PBEsol ΔSCF on r²SCAN+rVV10 geometries run on Si0.5Ge0.5(100)-(2×1) with the dangling bond of every dimer atom saturated by one Cl, surface Ge atom (bonded to 3 Si, and to C of the adsorbate; 2.0 Å below the adsorbate-free surface's top heavy atom) beside reacted GaMe3 (split into C2H6ClGa (with Cl from the slab, on Cl) and CH3 (on Ge)), surface concentration Γ = 0.82 nm⁻² (remark: its lab check passed, but had no case like this; one random arrangement of the alloy; a 3p hole stands in for the 3d one; other products may be lower) finished: Ge 3d5/2 core-level binding energy (CLBE, from the surface's pre-adsorption vacuum level, aligned to one measured peak) = 35.02 eV, EB(Ge 3d5/2) − EB(substrate Ge 3d5/2) = 0.05 eV
r²SCAN ΔSCF on r²SCAN+rVV10 geometries run on bare Ge(100) p(2×2) surface with tilted dimers, surface Ge atom (bonded to 3 Ge, and to Ga of the adsorbate; 0.2 Å below the adsorbate-free surface's top heavy atom; one of 2 alike) beside reacted GaEt3 (split into C4H10Ga (on Ge) and C2H5 (on Ge)), surface concentration Γ = 0.78 nm⁻² (remark: its lab check passed, but had no case like this; a 3p hole stands in for the 3d one; other products may be lower) finished: Ge 3d5/2 core-level binding energy (CLBE, from the surface's pre-adsorption vacuum level, aligned to one measured peak) = 33.21 eV, EB(Ge 3d5/2) − EB(substrate Ge 3d5/2) = -0.59 eV, Ge 3d5/2 core-level shift excluding final-state screening, relative to the same line of the substrate = -0.58 eV, final-state (screening) contribution to the Ge 3d5/2 binding energy shift from the substrate line = -0.01 eV